## loss of one H atom from adsorbed Rh(CH2CHCH2)3 to the Rh(211) surface, leaving Rh(CH2CHCH2)2(CH2CHCH)* and H*, at a NH precoverage of 7.9 per nm², A = 1.78 nm²
rev-vdW-DF2 results
remark: this method missed its lab check on clean surfaces' barriers; an adsorbed state may be short-lived; the layer rearranges into a higher form than its reference, and a lower one may exist; the barrier may be too low, as DFT didn't follow the whole path
activation energy from the adsorbed reactant: 1.12 eV

## elementary step MoOCl4* → MoCl4* + O* on Si-covered Mo(321) with 5.4 preadsorbed Si atoms per nm², A = 1.11 nm²
rev-vdW-DF2 results
remark: this method missed its lab check on clean surfaces' barriers; it may split as it lands; the barrier may be too high, as the path starts above the reactants' lowest state; further bonds break past the saddle
activation energy from the adsorbed reactant: 0.54 eV

## HCHO* → HCO* + H* step on an Ru(0001) slab with 1.9 chd per nm² already adsorbed, 1.59 nm² cell, chd: 1,3-cyclohexadiene
rev-vdW-DF2 results
remark: this method missed its lab check on clean surfaces' barriers
activation energy from the adsorbed reactant: 0.07 eV

## the reaction Ir(acac)3* → Ir(acac)2* + acac* on Ir(211) precovered with 5.5 CH3 per nm², 1.82 nm² cell, acac: acetylacetonate
rev-vdW-DF2 results
remark: this method missed its lab check on clean surfaces' barriers
activation energy from the adsorbed reactant: 2.42 eV
ETS − E(gas-phase reactant): 1.38 eV